DFT results

Within HSE06+D3(BJ), vanadium disulfide (VS2) in R3m (uniaxial strain ∥ [1-100]: -1.2%) (remark: doubtful) is found to have a theoretical band gap of 0.4 eV.
Within HSE06, GeLi2Se2Te in Imm2 is found to have a volume of 26 Å³/atom.
Within HSE06, Mo2Pb3Sb in Fmm2 (using the Mo2Sn3Sb cell parameters) (remark: without LO-TO splitting) is found to have a highest zone-center phonon of 236 cm-1.
BaSrTe2 in R-3m (+3% uniaxial strain along [11-20], other dimensions held) was studied in MACE-MPA-0 (machine-learned potential) (remark: without LO-TO splitting), where its highest zone-center phonon equals 121 cm-1.
FeNiSb in P-62m was studied in PBEsol+SOC (remark: not the ground state), where its magnetic moment equals 0.8 μB/atom. Experimentally, FeNiSb (C1_b half-Heusler, F-43m) has a saturation moment per atom of 0.787 μB.
AuC2Li in P-6m2 was studied in LDA, where its lowest optical phonon at the zone centre (negative if imaginary) equals 123.6 cm⁻¹.
Within PET-OMat-S+D3(BJ) (machine-learned potential), BTe in R-3m is found to have a mean lattice thermal conductivity at 300 K of 39.60 W/(m K), a lattice thermal conductivity across the c axis at 300 K of 57.95 W/(m K), a lattice thermal conductivity along the c axis at 300 K of 2.896 W/(m K) and a mean lattice thermal conductivity at 300 K with a single isotope of each element of 55.48 W/(m K).
Be3S2Se4Zn3 in Cm was studied in PBEsol (remark: without LO-TO splitting), where its highest zone-center phonon equals 560 cm-1.